Simulation summary

At the r2SCAN+rVV10 level, Y2MgSe4 (Pnma) shows a field gradient Vzz (Mg) of -0.63 ×10²¹ V/m², a field gradient's asymmetry (Mg) of 0.55, a quadrupole coupling size (Mg) of 3.03 MHz and a highest NQR line (Mg) of 0.863 MHz.